First-principles data

DFT (r2SCAN) run on tetragonal La₂Ir₃PtSi₄ in P4̄m2 finished: states at Fermi level with spin-orbit coupling = 0.49 per eV per atom, cohesive energy with spin-orbit coupling = 6.15 eV/atom
DFT (r2SCAN) run on orthorhombic VNi₅Ir₆ in Immm finished: states at Fermi level with spin-orbit coupling = 0.97 per eV per atom, cohesive energy with spin-orbit coupling = 5.61 eV/atom
DFT (r2SCAN) run on trigonal CoAuSb₂ in P3̄m1 finished: states at Fermi level with spin-orbit coupling = 0.50 per eV per atom
DFT (r2SCAN) run on tetragonal RaGdB₁₂ in P4/mmm finished: states at Fermi level with spin-orbit coupling = 0.09 per eV per atom
DFT (r2SCAN) run on orthorhombic AuGe in Fddd finished: states at Fermi level with spin-orbit coupling = 0.43 per eV per atom
r2SCAN+rVV10 run on monoclinic V₂WS₆ in C2/m finished: states at Fermi level with spin-orbit coupling = 0.24 per eV per atom, cohesive energy with spin-orbit coupling = 4.91 eV/atom
DFT (r2SCAN) run on orthorhombic Cr₄RhIr₃ in Pmma finished: states at Fermi level with spin-orbit coupling = 0.81 per eV per atom, cohesive energy with spin-orbit coupling = 5.00 eV/atom
DFT (r2SCAN) run on CuSn in Pnma finished: states at Fermi level with spin-orbit coupling = 0.30 per eV per atom
r2SCAN+rVV10 run on SrCu2Sb2O4Se2 in I4/mmm finished: states at Fermi level with spin-orbit coupling = 0.29 per eV per atom
DFT (r2SCAN) run on monoclinic Ca₂AuZnN in P2₁/m finished: states at Fermi level with spin-orbit coupling = 0.34 per eV per atom
DFT (r2SCAN) run on tetragonal MgGa₂Sn in P4/mmm finished: states at Fermi level with spin-orbit coupling = 0.38 per eV per atom
DFT (r2SCAN) run on rhombohedral SrIrInGa in R3m finished: states at Fermi level with spin-orbit coupling = 0.35 per eV per atom
DFT (r2SCAN) run on monoclinic Ni₃Co₂Te₈ in C2/m finished: states at Fermi level with spin-orbit coupling = 0.50 per eV per atom
DFT (r2SCAN) run on tetragonal La₂MnPt₄Sn₃ in P4̄m2 finished: states at Fermi level with spin-orbit coupling = 0.50 per eV per atom
DFT (r2SCAN) run on hexagonal La₃NiPt₂Sn₃ in P6̄2m finished: states at Fermi level with spin-orbit coupling = 0.33 per eV per atom
DFT (r2SCAN) run on Ta2NbRh3 in Pmma finished: states at Fermi level with spin-orbit coupling = 0.77 per eV per atom, cohesive energy with spin-orbit coupling = 6.67 eV/atom